Task: estimate the RPBE ΔSCF on r²SCAN+rVV10 geometries result for a surface Si atom (bonded to Si and Ti, and to N and Co of the adsorbate; 0.3 Å above the adsorbate-free surface's top heavy atom) beside reacted Co(CO)3(NO) (split into C3CoO3 (on Si and Ti), N (on Si and Ti) and O (on Si and Ti)) on bare C54-TiSi2(001) (coverage 0.64 per nm²) (remark: its lab check passed, but had no case like this; the thin slab distorts; the surface is metastable, as it has a lower form; other products may be lower).
Answer: BE(Si 2p3/2) relative to the Fermi edge with single-line experimental calibration 100.16 eV and EB(Si 2p3/2) − EB(substrate Si 2p3/2) 1.08 eV

Task: estimate the r²SCAN ΔSCF on r²SCAN+rVV10 geometries result for a surface Si atom (bonded to Cl and 2 Ge, and to Cl of the adsorbate; 1.1 Å below the adsorbate-free surface's top heavy atom) beside reacted Cl2 (split into 2 × Cl (on Si)) on Si₀.₅Ge₀.₅(100)-(2×1) with the dangling bond of every dimer atom saturated by one Cl (surface coverage 0.82 nm⁻²) (remark: one random arrangement of the alloy; other products may be lower).
Answer: Si 2p3/2 binding energy (referenced to the vacuum level of the adsorbate-free surface, calibrated to one measured line) 106.84 eV, EB(Si 2p3/2) − EB(substrate Si 2p3/2) 1.53 eV, initial-state contribution to the substrate-referenced silicon 2p3/2 binding-energy shift 1.26 eV and relaxation contribution to the Si 2p3/2 chemical shift with respect to the substrate peak 0.27 eV

Q: What does PBEsol ΔSCF on r²SCAN+rVV10 geometries give for a surface Si atom (bonded to 3 N, and to Cl of the adsorbate; 0.2 Å below the adsorbate-free surface's top heavy atom; one of 2 alike) beside reacted Si2Cl6 (split into Cl4Si2 (on N and Si) and 2 × Cl (on Si)) on bare β-Si₃N₄ (0001) surface (surface coverage 0.67 nm⁻²) (remark: its lab check passed, but had no case like this; the surface is metastable, as it has a lower form; other products may be lower)?
A: The Si 2p3/2 binding energy (referenced to the vacuum level of the adsorbate-free surface, calibrated to one measured line) is 107.55 eV and the EB(Si 2p3/2) − EB(substrate Si 2p3/2) is 0.82 eV.

Task: estimate the PBEsol ΔSCF on r²SCAN+rVV10 geometries result for a surface Si atom (bonded to O and 2 Si, and to Cl of the adsorbate; 1.5 Å below the adsorbate-free surface's top heavy atom) beside reacted PCl3 (split into Cl2P (on Si) and Cl (on Si)) on Si(100)-(2×1), with one OH and one H on each dimer, and every OH on the same side of the row (coverage 0.85 per nm²) (remark: its lab check passed, but had no case like this; the surface is metastable, as it has a lower form; other products may be lower).
Answer: Si 2p3/2 binding energy (referenced to the vacuum level of the adsorbate-free surface, calibrated to one measured line) 105.36 eV and EB(Si 2p3/2) − EB(substrate Si 2p3/2) 1.65 eV

Q: What does PBEsol ΔSCF on r²SCAN+rVV10 geometries give for a surface Si atom (bonded to 3 O and F, and to O of the adsorbate; 1.3 Å below the adsorbate-free surface's top heavy atom) beside intact adsorbed AlMe2(OiPr) on α-cristobalite SiO₂(101) surface with 4.9 F atoms per nm² (surface coverage 0.61 nm⁻²) (remark: its lab check passed, but had no case like this)?
A: The Si 2p3/2 binding energy (referenced to the vacuum level of the adsorbate-free surface, calibrated to one measured line) is 109.60 eV and the EB(Si 2p3/2) − EB(substrate Si 2p3/2) is 0.10 eV.

Task: estimate the r²SCAN ΔSCF on r²SCAN+rVV10 geometries result for a Si atom (bonded to N and 3 C; one of 2 alike) of intact adsorbed SiMe3(NHSiMe3) on (001) facet of monoclinic-phase HfO₂, fluorinated to 7.6 bridging F per nm² (surface coverage 0.95 nm⁻²) (remark: its lab check passed, but had no case like this; one of several forms of this termination; the surface is metastable, as it has a lower form).
Answer: Si 2p3/2 binding energy (referenced to the vacuum level of the adsorbate-free surface, calibrated to one measured line) 105.99 eV

Task: estimate the PBEsol ΔSCF on r²SCAN+rVV10 geometries result for a surface Si atom (bonded to 3 Co and 2 Si, and to Cl of the adsorbate; level with the adsorbate-free surface's top heavy atom; one of 2 alike) beside intact adsorbed MoCl5 on CoSi₂(111) without adsorbates, its outer trilayer consisting of one Co plane between two Si planes (surface coverage 0.91 nm⁻²) (remark: its lab check passed, but had no case like this; at best metastable, as a reacted form is lower).
Answer: BE(Si 2p3/2) relative to the Fermi edge with single-line experimental calibration 99.36 eV and EB(Si 2p3/2) − EB(substrate Si 2p3/2) -0.21 eV

Q: What does PBEsol ΔSCF on r²SCAN+rVV10 geometries give for a surface Si atom (bonded to 4 Ni and Si, and to Ti of the adsorbate; 0.1 Å below the adsorbate-free surface's top heavy atom) beside reacted TiBr4 (split into Br3Ti (on Ni and Si) and Br (on Si)) on pristine NiSi(010) in the Pnma setting with b as the smallest lattice parameter (surface coverage 0.89 nm⁻²) (remark: its lab check passed, but had no case like this; the thin slab distorts; the surface is metastable, as it has a lower form; other products may be lower)?
A: The BE(Si 2p3/2) relative to the Fermi edge with single-line experimental calibration is 99.26 eV and the EB(Si 2p3/2) − EB(substrate Si 2p3/2) is -0.50 eV.